Computed values

r2SCAN meta-GGA gives a Ga atom (bonded to 4 O; 2.91 Å from the defect) at interstitial H (charge +1; as a hydroxyl; nearest metals Ga at 2.4 Å, Ga at 2.6 Å, In at 2.7 Å, In at 2.8 Å and Ga at 2.9 Å) in non-crystalline InGaZnO4 formed by cooling at 270 kelvin per picosecond (remark: such values missed their lab check; a learned potential made the glass) a quadrupole coupling C_Q of ⁷¹Ga of 29.6 MHz and a field-gradient asymmetry η of 0.28.